crystal  space group  case  functional  result
vanadium(III) chloride  -  2D form, biaxial strain ε∥ = +2.4%  GGA-PBE  mean nearest-neighbor separation 2.397 Å; distance between the outermost atomic planes 2.702 Å; d_min(Cl–first shell) 2.397 Å; longest Cl–neighbour distance in the first coordination sphere 2.397 Å
ZrSeTe  P3m1  -  optB88-vdW  electronic density of states near the Fermi level (within about 0.2 eV) 0.169 states/eV per atom; average vF 3.441 10⁵ m/s